## CaMgGa3 in Cmcm
DFT (r2SCAN) results
permittivity at 633 nm (ε1): -0.14
permittivity at 633 nm (ε2): 20

## C<sub>8</sub>H<sub>6</sub>F<sub>3</sub>N<sub>5</sub>O<sub>2</sub> in P-1
r²SCAN+rVV10 results
electrons per atom (filled shells, C 2p): 2.4
band centre from the valence band top (filled shells, C 2p): -5.19 eV
electrons per atom (filled shells, H 1s): 0.6
band centre from the valence band top (filled shells, H 1s): -6.27 eV
electrons per atom (filled shells, O 2p): 4.7
band centre from the valence band top (filled shells, O 2p): -2.45 eV

## CaMgO<sub>6</sub>Ti<sub>2</sub> in C2/c
DFT (r2SCAN) results
electrons per atom (filled shells, Ti 3d): 2.1
band centre from the valence band top (filled shells, Ti 3d): -2.44 eV
electrons per atom (filled shells, O 2p): 5.0
band centre from the valence band top (filled shells, O 2p): -1.74 eV

## NdO<sub>9</sub>Ta<sub>3</sub> in P2<sub>1</sub>/m
r²SCAN shifted to the HSE06 gap results
refractive index at long wavelengths: 2.12
electronic permittivity: 4.50
refractive index at 589 nm: 2.17
birefringence at long wavelengths: 0.098
birefringence at 589 nm: 0.112
Abbe number: 30

## B<sub>10</sub>Ca<sub>2</sub>Fe in Pbam
DFT (r2SCAN) results
states at the Fermi level: 0.032 per eV per atom

## CrO<sub>7</sub>Pa<sub>2</sub> in R-3m
DFT (r2SCAN) results
volume: 12.1 Å³ per atom

## GeLa<sub>2</sub>Te in R-3m
r²SCAN+rVV10 results
absorption of a small sphere in water (400 to 700 nm): 13 μm²/μm³
absorption of a small sphere in water (700 to 1350 nm): 6.2 μm²/μm³

## As<sub>3</sub>AuSn<sub>2</sub> in Cc
r²SCAN+rVV10 results
states at the Fermi level per eV per atom of its element (Au 5d): 0.050
states at the Fermi level per eV per atom of its element (Sn 5s): 0.022
states at the Fermi level per eV per atom of its element (Sn 5p): 0.026
states at the Fermi level per eV per atom of its element (As 4s): 0.010
states at the Fermi level per eV per atom of its element (As 4p): 0.081

## Al<sub>5</sub>Ba<sub>2</sub>Ca<sub>3</sub>In in P-6m2
DFT (r2SCAN) results
reflectance (450 nm): 50 %
reflectance (550 nm): 53 %
reflectance (633 nm): 50 %
reflectance (650 nm): 49 %

## Tl2CuNiCl6 in I4/mmm
r²SCAN+U results
mean Bader basin volume (Tl): 29.4 Å³
mean Bader basin volume (Cu): 10.9 Å³
mean Bader basin volume (Ni): 10.2 Å³
mean Bader basin volume (Cl): 25.6 Å³

## FePt<sub>2</sub> in P-62m
DFT (r2SCAN) results
energy of formation: -0.27 eV per atom

## Ge<sub>3</sub>Ni<sub>4</sub>SiY<sub>2</sub> in P-4m2
DFT (r2SCAN) results
interband ε2 (0.5 eV): 51
interband ε2 (0.75 eV): 36
interband ε2 (1 eV): 25
interband ε2 (1.25 eV): 19
interband ε2 (1.5 eV): 16
interband ε2 (2 eV): 12

## C2H5N3NaO4PS in P-1
r²SCAN+rVV10 results
electron mass within layers: 3.6 m_e
electron density of states mass: 6.8 m_e
effective density of conduction states at 300 K: 4.4e+20 per cm³
distance to the next conduction band: 0.28 eV
hole mass: 33 m_e
hole mass within layers: 26 m_e

## Mn<sub>4</sub>Se<sub>8</sub>Sn in R-3m
DFT (r2SCAN) results
shear modulus: 23.1 GPa
Young's modulus: 56.4 GPa
Poisson ratio: 0.22
density: 5.13 g/cm³
hydrostatic bulk modulus: 30.9 GPa
universal anisotropy index: 0.73

## BiSb in R-3m
r²SCAN+rVV10 results
resistivity times mean free path along worst axis: 155 ×10⁻¹⁶ Ω m²

## BaFPZn in P4/nmm
DFT (r2SCAN) results
elastic constant (C11): 118 GPa
elastic constant (C12): 29.0 GPa
elastic constant (C13): 40.5 GPa
elastic constant (C33): 88.0 GPa
elastic constant (C44): 37.3 GPa
elastic constant (C66): 28.4 GPa

## Cs2CaNiCl6 in R-3m
r²SCAN+U+rVV10 results
field gradient Vzz (Ca): -0.59 ×10²¹ V/m²
field gradient's asymmetry (Ca): 0.01
quadrupole coupling size (Ca): 0.585 MHz
highest NQR line (Ca): 0.125 MHz

## BaBi<sub>4</sub>Mg<sub>6</sub> in I4/mmm
r²SCAN+rVV10 results
electrons per atom (filled shells, Ba 5p): 6.0
band centre from the Fermi level (filled shells, Ba 5p): -14.86 eV
electrons per atom (filled shells, Bi 6s): 1.9
band centre from the Fermi level (filled shells, Bi 6s): -11.74 eV
electrons per atom (filled shells, Bi 6p): 4.8
band centre from the Fermi level (filled shells, Bi 6p): -3.29 eV

## HfInSc<sub>3</sub> in P2<sub>1</sub>/m
DFT (r2SCAN) results
states at the Fermi level per eV per atom of its element (Sc 3d): 0.82
states at the Fermi level per eV per atom of its element (Hf 5d): 0.87
states at the Fermi level per eV per atom of its element (In 5s): 0.013
states at the Fermi level per eV per atom of its element (In 5p): 0.24

## Ba<sub>3</sub>S<sub>4</sub>Sn in Pmm2
r²SCAN+rVV10 results
bulk modulus: 38 GPa

## Sc6Se2S3 in C2/m
DFT (r2SCAN) results
remark: metallic, and in good metals electrons carry most of the heat
bulk over shear modulus: 1.93
longitudinal sound speed: 6.05 km/s
transverse sound speed: 3.34 km/s
mean sound speed: 3.73 km/s
Debye temperature: 410 K
minimum lattice thermal conductivity: 0.97 W/(m K)

## Ir<sub>2</sub>Ni<sub>5</sub>Zn in Fmm2
DFT (r2SCAN) results
log moment slope with log volume: 2.82
hydrostatic bulk modulus: 231 GPa

## F<sub>3</sub>O<sub>2</sub>Tc<sub>2</sub> in C2/c
r²SCAN shifted to the HSE06 gap results
refractive index at long wavelengths: 3.06
electronic permittivity: 9.36
refractive index at 589 nm: 3.16
birefringence at long wavelengths: 0.706
birefringence at 589 nm: 0.721
onset of direct absorption at 1 per μm: 1.19 eV

## AlAs<sub>2</sub>Cs<sub>2</sub>Rb in Ibam
r²SCAN+rVV10 results
electron density of states mass: 0.22 m_e
effective density of conduction states at 300 K: 2.5e+18 per cm³
distance to the next conduction band: 0.53 eV
hole mass: 0.85 m_e
hole density of states mass: 1.3 m_e
effective density of valence states at 300 K: 3.8e+19 per cm³

## orthorhombic O<sub>3</sub>PbZr
DFT (r2SCAN) results
distance to the next valence band: 0.00 eV

## AgC<sub>2</sub>Cs<sub>2</sub>O<sub>6</sub> in C2/m
DFT (r2SCAN) results
electron mass (along b): 0.18 m_e

## CePaN2 in R-3m
DFT (r2SCAN) results
absorption of a small sphere in water (400 to 700 nm): 20 μm²/μm³
absorption of a small sphere in water (700 to 1350 nm): 9.9 μm²/μm³

## KRhPaS3 in Cmcm
DFT (r2SCAN) results
colour CIELAB (L*): 59
colour CIELAB (a*): 2
colour CIELAB (b*): 2
colour CIELAB (C*): 3

## Cu<sub>3</sub>PdY<sub>3</sub> in Imm2
DFT (r2SCAN) results
interband ε2 (0.5 eV): 75
interband ε2 (0.75 eV): 54
interband ε2 (1 eV): 46
interband ε2 (1.25 eV): 34
interband ε2 (1.5 eV): 21
interband ε2 (2 eV): 9.5

## FeCmO<sub>3</sub> in Pnma
hybrid DFT (HSE06) results
sizes of the largest moments within atomic spheres (Cm): 6.41 μB
sizes of the largest moments within atomic spheres (Fe): 3.99 μB

## K<sub>2</sub>MoNpO<sub>6</sub> in I4/mmm
r²SCAN+U results
sizes of spin moments (with spin-orbit coupling, Np): 0.86 μB
sizes of spin moments (with spin-orbit coupling, Mo): 1.00 μB

## K<sub>2</sub>O<sub>8</sub>P<sub>2</sub>Pt in P-3
DFT (r2SCAN) results
mean Bader charge (K): 0.88 e
mean Bader charge (Pt): 1.85 e
mean Bader charge (P): 3.85 e
mean Bader charge (O): -1.41 e